Computed values

## Nb1 Pd7 (space group #65), (401) slab
r2SCAN meta-GGA results
work function: 4.92 eV

## osarsite (OsAsS)
AMSET (on r2SCAN's bands) results
mobility of electrons in the photodiode: 54.3 cm²/(V s)
mobility of holes in the photodiode: 52.6 cm²/(V s)

## Cu2 Pt5 Sn1 (space group #123)
r2SCAN, for the best-conducting or the mean polarisation results
remark: above a zero of ε1 at 4.78 eV that is too damped to count
energy of the lowest plasmon for the best-conducting or the mean polarisation: 20.26 eV

## Au1 K2 P1 (space group #63)
Boltzmann equation in r2SCAN results
share of the lattice thermal conductivity that is tunnelling between modes at 300 K by the Boltzmann equation in r2SCAN: 10.85 %
ratio of the best direction's lattice thermal conductivity to the worst's at 300 K by the Boltzmann equation in r2SCAN: 1.28
lattice thermal conductivity in its worst direction at 300 K by the Boltzmann equation in r2SCAN: 1.03 W/(m K)
mean width of the phonons, as a share of their frequency, at 300 K by the Boltzmann equation in r2SCAN: 4.34 %
mean lattice thermal conductivity in r2SCAN at 300 K: 1.14 W/(m K)

## Ru1 Se1 Te1 (space group #198)
r2SCAN+rVV10, quasi-harmonic to first order results
mean linear thermal expansion at 300 K by r2SCAN: 7.4 10⁻⁶/K
mean linear thermal expansion from 300 to 1000 K by r2SCAN: 7.8 10⁻⁶/K
mean Grüneisen parameter at 300 K by r2SCAN: 1.53
thermal pressure coefficient at 300 K by r2SCAN: 2.98 MPa/K

## Al2 Mg1 Si2 (space group #164), (101̄1) slab
r2SCAN meta-GGA results
work function: 3.86 eV

## Ni7GaAs2 (space group I4/mmm)
r2SCAN meta-GGA results
formation energy: -0.25 eV/atom

## Mn1 Mo1 V6 (space group #166)
r2SCAN meta-GGA results
largest atomic moment: 2.39 μB
magnetisation: 0.00 T
size of the spin polarisation at Fermi level: 6 %

## C2 Ti1 V1 (space group #166)
r2SCAN meta-GGA results
width of the hyperbolic range of photon energy: 0.00 eV
chroma C*: 7
lightness L*: 74
redness a*: 0.00
yellowness b*: -7.1
least plasma energy over polarisations: 4.78 eV

## Cd2 Hg1 (space group #139)
r2SCAN meta-GGA results
mean ε2 of the transitions between bands from 800 to 2500 nm: 34.8
mean absorption of a small sphere in water from 700 to 1350 nm: 2.6 μm² per μm³
mean absorption of a small sphere in water from 400 to 700 nm: 7.3 μm² per μm³

## BeSnP2 (space group I-42d), temperature: 300, mass of: Be, mass: 112.4
Boltzmann equation in r2SCAN, with Be's mass set to 112.4 results
share of the lattice thermal conductivity that is tunnelling between modes at 300 K by the Boltzmann equation in r2SCAN, with one element's mass changed: 0.58 %
share of the heat-carrying phonons' scattering that is by four-phonon collisions at 300 K by the Boltzmann equation in r2SCAN, with one element's mass changed: 19.7 %
free path beyond which half of the heat is carried at 300 K by the Boltzmann equation in r2SCAN, with one element's mass changed: 178.5 nm
lattice thermal conductivity along a at 300 K by the Boltzmann equation in r2SCAN, with one element's mass changed: 50.95 W/(m K)
lattice thermal conductivity along b at 300 K by the Boltzmann equation in r2SCAN, with one element's mass changed: 50.95 W/(m K)
lattice thermal conductivity along c at 300 K by the Boltzmann equation in r2SCAN, with one element's mass changed: 49.00 W/(m K)

## In1 Mg2 N4 P1 (space group #31)
r2SCAN, of the electrons alone, at long wavelengths results
birefringence: 0.181
refractive index: 2.166

## fluorite-type PtGa2 (space group Fm-3m)
r2SCAN meta-GGA results
formation energy: -0.63 eV/atom

## Sr3Nb2O8 (space group R-3m)
r2SCAN+rVV10 results
density: 4.77 g/cm³
energy above competing phases: 79 meV/atom
cohesive energy: 6.42 eV/atom

## C1 Pt1 Zr3 (space group #63)
r2SCAN meta-GGA results
density: 9.02 g/cm³
energy above competing phases: -16 meV/atom
cohesive energy: 7.02 eV/atom
states at Fermi level: 0.52 per eV per atom

## Cd1 Er4 S2 (space group #63)
r2SCAN meta-GGA results
volume: 23.9 Å³/atom

## ordered Ba₁.₅Sr₀.₅ZnWO₆ (space group #160)
r2SCAN meta-GGA results
formation energy: -2.70 eV/atom

## O13 Sr2 Ti6 (space group #12)
r2SCAN+U results
largest atomic moment: 0.47 μB
magnetisation: 0.00 T
lead of parallel spins over the best other order: -59 meV per magnetic atom

## PrAgSb2 (space group P4/nmm)
r2SCAN meta-GGA results
formation energy: -0.79 eV/atom

## orthorhombic FeTe₂
r2SCAN meta-GGA results
formation energy: -0.07 eV/atom
expt.: formation enthalpy -17.2 kcal/mol (298 K)

## V-phase Sc₂AlSi₂
r2SCAN meta-GGA results
bulk modulus: 108 GPa

## Bi2MgSnO6 (space group R3)
HSEsol results
remark: without LO-TO splitting
highest zone-center phonon frequency: 683 cm-1

## TiSn2O4 (space group P42/mbc)
r2SCAN meta-GGA results
formation energy: -2.20 eV/atom

## Cu2 Sb2 Sr1 (space group #129), (112) slab
r2SCAN+rVV10 results
surface energy: 0.73 J/m2

## Pd5SnP (space group P4/mmm)
r2SCAN meta-GGA results
formation energy: -0.55 eV/atom

## Co15 Fe2 Y2 (space group #166)
r2SCAN meta-GGA results
bulk modulus: 158 GPa

## Li1 Nd2 O6 Os1 (space group #14)
r2SCAN meta-GGA results
volume: 12.1 Å³/atom

## Ca3MgSe4 (space group Cmmm), (021) surface
r2SCAN meta-GGA results
surface energy: 0.41 J/m2

## Cu2 Ru1 Y3 (space group #123)
r2SCAN meta-GGA results
formation energy: -0.29 eV/atom

## Y3Pd2 (space group R-3)
DFT-LDA results
density: 6.98 g/cm³
energy above competing phases: 15 meV/atom
states at Fermi level: 1.03 per eV per atom

## Pd3 Te2 (space group #63)
r2SCAN, from the optical spectrum results
plasma energy of the free electrons: 4.90 eV

## Sn3 Sr1 Te4 (space group #123), (001) slab
r2SCAN+rVV10 results
surface energy: 0.32 J/m2